{"compound": "Ag2O3 (010)/ZnO (11-20) interface", "method": "r2SCAN+rVV10 with HSE06 band edges", "valence band step from ZnO to Ag2O3 [eV]": -0.171, "conduction band step from ZnO to Ag2O3 [eV]": -0.991}
{"compound": "Nb5Si3 contact to Si (001)", "method": "r²SCAN", "interfacial energy per unit area (γ_int) [J m⁻²]": 1.57}
{"compound": "AuSn4 (010) contact to tetragonal BaTiO3 (100)", "method": "r2SCAN+rVV10 with HSE06 band edges", "remark": "this method failed a lab check: a barrier's change between two metals on one substrate", "φBn [eV]": 0.107, "φBp [eV]": 3.18}
{"compound": "Imma BaAg2(011) on Pnma LaGaO3(100)", "method": "r2SCAN+rVV10 with HSE06 band edges", "remark": "this method failed a lab check: a barrier's change between two metals on one substrate", "φBn [eV]": 1.70, "φBp [eV]": 3.80}
{"compound": "cubic GaN (111)A on WSe2 (0001)", "method": "r2SCAN+rVV10", "work of separation [J m⁻²]": 0.619, "minimum interfacial distance [Å]": 2.80, "interfacial dipole energy [eV]": 0.254}
{"compound": "SrY2O4 (100)/InVO4 (010) interface", "method": "r2SCAN+rVV10 with HSE06 band edges", "valence band step from InVO4 to SrY2O4 [eV]": 1.08, "conduction band step from InVO4 to SrY2O4 [eV]": 1.74}
{"compound": "CdxMg1−xS (x = 0.3125)–AlxGa1−xAs (x = 0.4375) heterointerface, coherently strained to (110)-oriented Ge", "method": "HSE06+SOC", "valence band step from Al0.4375Ga0.5625As to Cd0.3125Mg0.6875S [eV]": -1.98, "calculated band gap of Cd0.3125Mg0.6875S [eV]": 3.52, "calculated band gap of Al0.4375Ga0.5625As [eV]": 1.92}
{"compound": "Ag2F (01-11) on Al (100)", "method": "r2SCAN+rVV10", "work of separation [J m⁻²]": 2.05, "minimum interfacial distance [Å]": 1.75, "contact potential [eV]": 0.456}
{"compound": "BiOI (001) on WSe2 (0001)", "method": "r2SCAN+rVV10", "work of separation [J m⁻²]": 0.266, "minimum interfacial distance [Å]": 3.83, "interfacial dipole energy [eV]": -0.00846}
{"compound": "Pd5B2 (100) contact to AlGaN2 (100) [wurtzite (11-20)]", "method": "r2SCAN+rVV10 with HSE06 band edges", "remark": "this method failed a lab check: a barrier's change between two metals on one substrate", "φBn [eV]": 1.97, "φBp [eV]": 2.42}
{"compound": "ZnSc2O4", "space_group": "Pnma, No. 62", "system": "partner: Ag(111), face: (0 1 0)", "method": "r²SCAN", "work of adhesion Wad on Ag(111) (r2SCAN) [J m⁻²]": 0.50, "r2SCAN wetting ratio with Ag(111)": 0.28, "interface energy γ_int with the (111) face of silver from r²SCAN [J m⁻²]": 1.67}
{"compound": "cubic C (100) on Au2O3 (110)", "method": "r2SCAN+rVV10", "minimum interfacial distance [Å]": 1.29, "interfacial dipole energy [eV]": -0.470}